First-principles data

chalcopyrite MgGeP2, Pt dopant on a Mg site (Pt_Mg), 1 in 8 by r²SCAN-L -> substitutional energy 1.38 eV
geikielite (TiMgO3), Zn dopant on a Ti site (Zn_Ti), 1 in 8 by r2SCAN -> substitutional energy 9.44 eV
spinel Mg2GeO4, Ag dopant on a Mg site (Ag_Mg), 1 in 16 by HSE06 (remark: doubtful: it includes the strain energy of another functional's geometry) -> substitutional energy 7.42 eV
stannite-type SnCdCu2Te4, Hg dopant on a Cd site (Hg_Cd), 1 in 4 by HSE06 (remark: doubtful: it includes the strain energy of another functional's geometry) -> substitutional energy 0.59 eV